## Pca21-phase HfO2 with W on 12.5% and vacancies on 6.25% of the cation sites, the vacancies compensating the dopant charge, stress-free, one quasi-random Hf26W4O64 cell
r2SCAN+rVV10 results
remark: not checked against measurements; uncertain, as one strain is very soft
B_VRH: 150 GPa
Hill average of the shear modulus, μ_H: 83 GPa